Simulation summary

| crystal | system | method | remark | result |
|---|---|---|---|---|
| dissociation of adsorbed CH3CH2CH3 into adsorbed CH3CH2CH2 and H on Ir(111) | - | RPBE//rev-vdW-DF2 | the reactant is unbound in this method, so this means little | activation barrier from the adsorbed reactant 0.88 eV |
| the reaction Ru(cymene)(chd)* → Ru(cyclo[C(CH(CH3)2)CHCHC(CH2)CHCH])(chd)* + H* on Ru(0001) | chd: 1,3-cyclohexadiene, cymene: p-cymene | r²SCAN+rVV10//rev-vdW-DF2 | the same calculation in rev-vdW-DF2 missed its lab check | activation barrier from the adsorbed reactant 0.37 eV; energy of the transition state relative to the gas-phase reactant -1.97 eV |
| fragmentation of adsorbed SiH2N(CH3)2 into N(CH3)2 and SiH2 adspecies on Si-terminated t-MoSi2(112) | - | optB88-vdW//rev-vdW-DF2 | the same calculation in rev-vdW-DF2 missed its lab check | activation barrier from the adsorbed reactant 0.40 eV |
| elementary step SiFI* → SiI* + F* on the Ni-terminated (100) surface of δ-Ni2Si (axes b < a < c) | - | RPBE//rev-vdW-DF2 | an adsorbate has partly split | activation barrier from the adsorbed reactant 1.36 eV |
| reaction Al(hfac)Cl* → Al(hfac)* + Cl* on Al-terminated θ-CuAl2(001) | hfac: hexafluoroacetylacetonate | optB88-vdW//rev-vdW-DF2 | the same calculation in rev-vdW-DF2 missed its lab check | activation barrier from the adsorbed reactant 0.78 eV |
| CH3CH2CH2C(ads) → CH3CH2CHC(ads) + H(ads) on Al-terminated Al3Ti(110) | - | RPBE//rev-vdW-DF2 | - | activation barrier from the adsorbed reactant 0.75 eV |
| chain-C6(ad) → CCCC(ad) + C2(ad) on the Al–Sc termination of Al3Sc(111) | chain-C6: a chain of bare carbon atoms | r²SCAN+rVV10//rev-vdW-DF2 | the same calculation in rev-vdW-DF2 missed its lab check | activation barrier from the adsorbed reactant 1.14 eV |
| SiCl3F(a) → SiCl2F(a) + Cl(a) on the (110) face of CsCl-prototype RuSi terminated by both Ru and Si | - | rev-vdW-DF2 | this method missed its lab check; DFT didn't follow the whole path | activation barrier from the adsorbed reactant 0.61 eV; energy of the transition state relative to the gas-phase reactant 0.21 eV |